Computed values

Ca$_2$H$_2$O in P$\bar{3}$m1 was studied in a calculation of effective masses (r²SCAN on HSE06's structure, without spin-orbit coupling), where its distance from the electrons' edge to the other spin's equals 0.00 eV, its electrons' distance to the next band at their edge equals 3.24 eV, its holes' least distance to the next band, among the states near their edge equals 2.03 eV, its hole mass in the lightest direction equals 0.51 mₑ, its hole mass in the heaviest direction equals 0.75 mₑ and its distance from the holes' edge to the other spin's equals 0.00 eV. the zirconium tin oxide Zr$_3$SnO$_8$ in P$\bar{4}$m2 was studied in a calculation of effective masses (r²SCAN on HSE06's structure, without spin-orbit coupling), where its distance from the electrons' edge to the other spin's equals 0.00 eV, its electrons' distance to the next band at their edge equals 0.31 eV, its holes' least distance to the next band, among the states near their edge equals 0.17 eV, its hole mass in the lightest direction equals 2.39 mₑ, its hole mass in the heaviest direction equals 5.07 mₑ and its distance from the holes' edge to the other spin's equals 0.00 eV. Within a calculation of effective masses (r²SCAN on HSE06's structure, without spin-orbit coupling), PbHf3O8 in P2 is found to have a distance from the electrons' edge to the other spin's of 0.00 eV, an electrons' distance to the next band at their edge of 2.87 eV, a holes' least distance to the next band, among the states near their edge of 0.01 eV, a hole mass in the lightest direction of 3.12 mₑ, a hole mass in the heaviest direction of 6.48 mₑ and a distance from the holes' edge to the other spin's of 0.00 eV.